Computed values

Q: What does r2SCAN give for AgSn2 (C2/m)?
A: The calculated band gap is 0.0 eV.

Q: What does HSE06 give for Ti2N (Pnnm) (on the lattice of Hf2N)?
A: The calculated band gap is 0.0 eV.

Task: estimate the WC result for AlZnMgCa (F-43m, No. 216) (pressure: 6 GPa).
Answer: calculated band gap 0.0 eV

Q: What does HSE06 give for ScLiK2I6 (I4/m, No. 87)?
A: The calculated band gap is 3.5 eV.

Task: estimate the HSE06 result for Ni4Pd3Co (P4/mmm, No. 123) (remark: doubtful: the cell isn't fully relaxed).
Answer: calculated band gap 0.0 eV

Q: What does r²SCAN+rVV10 give for SnMnNa2S4 (I-4, No. 82) ((001) biaxial strain, ε = +1%) (remark: doubtful: it relaxed to a cell whose proportions differ from the given one's by over 8%)?
A: The calculated band gap is 1.9 eV.
Measurements on unstrained NaSn0.5Mn0.5S2 (alloy, trigonal, R-3m) find a band gap of 0.7 eV.

Task: estimate the PBEsol+D3(BJ) result for Ga2BAs3 (I-4m2).
Answer: calculated band gap 0.4 eV

Task: estimate the M08-SO result for LaSeO3F (P-1, No. 2) (ε_[001] = -1.5%, uniaxial).
Answer: calculated band gap 8.1 eV

Task: estimate the TPSSh result for LuScNb2O8 (Cm).
Answer: calculated band gap 4.3 eV

Task: estimate the r2SCAN result for CdMgPd4Pt4 (C2/m, No. 12).
Answer: calculated band gap 0.0 eV

Q: What does HISS+SOC give for AuPd2Sn (I-4m2) (on the lattice of AuAg2Sn)?
A: The calculated band gap is 0.0 eV.

Q: What does r²SCAN+D3(BJ) give for Sb2PS2 (C2/m, No. 12)?
A: The calculated band gap is 0.4 eV.